{"compound": "zircon VGdO4", "method": "r²SCAN", "formation energy from the elements [eV per atom]": -3.25}
{"compound": "CdHgZn6Se8", "space_group": "P3m1", "system": "on the lattice of CdHgZn6S8", "method": "DD-r2SCANH", "calculated Eg (direct) [eV]": 1.868}